Computed values

Cl substituting for Co at the coincidence interface of B20 CoSi(001) with Ti-terminated TiN(111), most stable site, one solute atom per 1.15 nm², matched at 6:15 surface cells, rotated by 0°, TiN strained by 1.5% and -2.4% by r2SCAN meta-GGA (remark: an idealized interface, with no sites tried inside the TiN; the host has moments that may be an artifact; the interface was relaxed in a higher electronic state) → distance from the Cl solute to the nearest Co atom 2.11 Å, distance from the Cl solute to the nearest Ti atom 2.29 Å, distance from the Cl solute to the nearest Si atom 2.56 Å, Bader charge of the chlorine solute -0.93 e, magnetic moment of the Cl solute (Hirshfeld) 0.01 μB, Voronoi volume V_V of solute Cl 13.8 Å^3